We ran HSEsol on the vacancy-aluminum pair (V_Mg–Al_Mg) in Mg1 O1 (in its lowest form at each charge) (remark: not checked against measurements) and found that its lowest eigenvalue of the elastic dipole tensor in charge state -1, with the Fermi level at the VBM (positive for lattice expansion) is -4.1 eV, its middle of the three eigenvalues of the elastic dipole P, charge state q = -1, Fermi level pinned at the VBM, P > 0 for expansion is -1.8 eV and its largest principal value of the elastic dipole tensor in charge state -1 with the Fermi level at the VBM (positive for lattice expansion) is -1.5 eV.
We ran DD-PBE0 on HSE06 geometries on substitutional manganese on the aluminum site (Mn_Al) in Al1 N1 (charge +1, spin 3/2, about Cs symmetry, nucleus: N with 1 Mn at 1.87 Å and 3 Al at 1.93 to 1.95 Å, 1.87 Å from the atom with the most spin, mean of 2 alike) and found that its isotropic hyperfine parameter A_iso of ¹⁴N is -3.21 MHz, its dipolar hyperfine coupling T of ¹⁴N (A∥ = A_iso + 2T) is -2.48 MHz, its CQ(¹⁴N) is 2.20 MHz and its Voronoi spin population of the atom is -0.077 electrons.
We ran ωB97M-V/SMD//B3LYP-D4 on the first intermediate (IM1) of the aqueous Si(OH)2F-OSiH3 + HF reaction (Si–O cleavage, SiO2 cluster model) (4 further explicit waters, etchant at 1 mol/L, associative path; at this point: adduct) and found that its bond order (Wiberg) of the Si–O linkage to the departing fragment is 0.68, its IAO net charge q(Si) of the central atom is 1.95 e and its IAO charge q(O) of the leaving atom is -1.03 e.
When the reaction Y* + 3 F* + 2 H2(g) → Y vacancy + YH2F(g) + 2 HF(g) at a top Y atom (originally bonded to 3 O and 3 F) on Y2O3(111) (bixbyite, Ia-3, fluorinated surface, 3.1 F/nm²) (1.94 nm² cell) is calculated with rev-vdW-DF2//r2SCAN+rVV10 (remark: r2SCAN+rVV10 missed its lab check on which materials etch), the ΔE_rxn per atom removed (overall reaction) is 12.69 eV.
We ran r2SCAN on r2SCAN+rVV10 geometries on an O atom (in C5H7CuO2; bonded to C and Cu) of the adsorbed product of the step Cu(acac)2 → Cu(acac)* + acac* on bare Al(111) (coverage 0.91 per nm²) (remark: the product may have lower forms) and found that its initial-state Bader charge of O (no core hole) is -1.21 e, its Bader charge on core-ionised O, counting the hole's positive charge is -0.76 e and its gain in QTAIM electron population of the adsorbate due to the core hole (exaggerates the charge transfer) is 0.92.
We ran ωB97M-V/SMD//B3LYP-D4 with no outer waters on aqueous [Ru(HSO4)(H2O)5]⁺ (octahedral, singlet, ligand bound by 1 sulfuryl O, protonated at sulfuryl O; ligand, in any protonation state: sulfate) and found that its HOMO energy is -8.397 eV, its orbital energy of the possibly diffuse LUMO is 0.396 eV, its solvation free energy (continuum model) is -468.4 kJ mol⁻¹ and its molecular dipole moment referenced to the center of mass is 23.42 D.
We ran harmonic transition-state theory on r2SCAN+rVV10//rev-vdW-DF2 on the reaction Zr(CH3O)(MeCp)2(CH3)* → Zr(cyclo[C(CH2)CHCHCHCH])(CH3O)(MeCp)(CH3)* + H* on Si-terminated ZrSi2(021) (axes c < a < b) (remark: the same calculation in rev-vdW-DF2 missed its lab check on barriers) and found that its log10 of the rate constant of the forward reaction in s⁻¹ at 200 °C is -1.5, its log10 of the rate constant of the forward reaction in s⁻¹ at 300 °C is 0.9, its log10 of the rate constant of the forward reaction in s⁻¹ at 400 °C is 2.7, its 300 °C reverse rate constant per site at unit coverages, log10(k/s⁻¹) is -0.7 and its log10 of the reactive sticking coefficient at 300 °C is -4.9.
We ran HSE06 on r2SCAN geometries on a Ga atom (bonded to 5 O; 2.29 Å from the defect) at an O vacancy (charge +2; the missing O was bonded to 1 In, 2 Ga and 1 Zn; nearest metals In at 2.3 Å, Ga at 2.3 Å, Ga at 2.4 Å, Zn at 2.9 Å and Ga at 3.0 Å) in amorphous multicomponent oxide with In, Ga and Zn cations in a mole ratio of 3:2:1 (remark: such values missed their lab check; a learned potential made the glass; the sign means little, as η is near 1) and found that its nuclear quadrupole coupling constant C_Q of ⁷¹Ga is -23.0 MHz.
When C-doped AlSb (F-43m, 5.4×10²⁰ cm⁻³, 3.12% of Sb sites substituted) (periodic array of neutral dopants, at the undoped r2SCAN+rVV10 lattice, no spin-orbit coupling) is calculated with TASK on r2SCAN geometries (remark: not checked against measurements), the EV − EF (undoped host with the same number of holes in jellium) is 0.181 eV.
We ran DFT (r2SCAN) on germanium at the [1-10] tilt Σ11 (113) symmetric coincidence-site-lattice grain boundary in FCC Ir (substituting for Ir 1.3 Å from the boundary plane, one solute atom per 0.86 nm²) (remark: this method missed its lab check) and found that its segregation energy ΔE_seg from a bulk Ir substitutional site (negative if bound) is -0.57 eV.
When a single H substituting for one O in amorphous In–Sn oxide of composition In:Sn = 9:1 is calculated with DFT (r2SCAN) (remark: a learned potential made the glass; not checked against measurements; leaves out levels buried in the valence band; some of its traps are shallow in r2SCAN, and may ionise in a larger cell), the site-to-site spread (SD) of the occupied defect Kohn-Sham eigenvalue, charge state -1 is 0.22 eV.
When the band of the symmetric Ge-H stretch of GeH3 bonded to Ge (one mode per cell) at the reacting site after the step Ge2H6(g) → Ge2H5* + H* (at the two atoms of one dimer (bare Si and bare Ge)) on H/Si(001)-(2×1) (fully covered apart from the reacting sites) (2.4 nm² cell) is calculated with DFT-PBEsol (remark: not checked against measurements; the product may have lower forms), the out-of-plane IR intensity per cell is 3.7 km/mol.